{"compound": "CaAc2CoO6", "space_group": "P21/c", "method": "r2SCAN+U", "hole mass along the b-axis [m_0]": 4.4, "effective mass of holes at an angle of 25° to [101] [m_0]": 5.2, "effective mass of holes at an angle of 9° to [10−1] [m_0]": 13}
{"compound": "RbAlW₂O₈", "space_group": "P-3m1, No. 164", "method": "r²SCAN", "hole effective mass mh* in the (001) plane [m_0]": 2.6, "m*h,∥c [m_0]": 4.6}
{"compound": "Ba₂NdMoO₆", "space_group": "C2/m, No. 12", "method": "r2SCAN+U", "effective mass of holes at 15° to the c-axis [m_0]": 3.1, "hole mass along the b-axis [m_0]": 3.2, "hole effective mass at 15° from the normal to the bc plane [m_0]": 15}
{"compound": "Y₂ZrS₅", "space_group": "Cmcm, No. 63", "method": "r2SCAN+rVV10", "m*h,∥c [m_0]": 0.31, "hole mass along the b-axis [m_0]": 1.4, "mh* along a [m_0]": 7.1}